First-principles data

Pt2SnHfS8, sheet / DFT-PBEsol / mixing enthalpy ΔH_mix with respect to HfPtS4 and SnPtS4 in the same 2D structure 21.97 meV per atom